DFT results

PET-MAD-S 1.6 (machine-learned potential) gives orthorhombic InKTe in No. 63 a cell volume per atom of 36.7 Å³ per atom.
r2SCAN meta-GGA predicts that tetragonal PbCdSeTe in No. 129 (under 4 GPa) has a cell volume per atom of 27.5 Å³ per atom.
r2SCAN meta-GGA predicts that trigonal AlIn5P4Sb2 in No. 156 has a cell volume per atom of 27.7 Å³ per atom.
r2SCAN meta-GGA gives Sc4GeSe3 in P2/c (-1% biaxial strain in the (001) plane) a cell volume per atom of 20.5 Å³ per atom.
MS2 predicts that cubic NiInSb in No. 216 has a cell volume per atom of 19.5 Å³ per atom.
DFT (PBEsol) predicts that Cu2TiSeTe2 in Cmc21 (-0.5% uniaxial strain along [010]) has a cell volume per atom of 20.4 Å³ per atom.
BEEF-vdW gives rhombohedral In4AgPt2 in No. 166 a cell volume per atom of 23.6 Å³ per atom.
DFT (PBEsol) gives orthorhombic Sn4CuLiTiHf in No. 25 a cell volume per atom of 19.0 Å³ per atom.
r2SCAN meta-GGA gives rhombohedral Be2Hg3S5 in No. 160 a cell volume per atom of 21.0 Å³ per atom.
r2SCAN meta-GGA gives triclinic ordered In0.25Al0.75Sb0.25As0.75 in No. 1 a cell volume per atom of 25.7 Å³ per atom.
CHGNet 0.3.0 (machine-learned potential) gives Ca2Cu6P5 in I4/mmm (-2.4% biaxial strain in the (001) plane) a cell volume per atom of 15.0 Å³ per atom.
r²SCAN+D3(BJ) gives HfTi4S10 in P-3m1 a cell volume per atom of 19.7 Å³ per atom.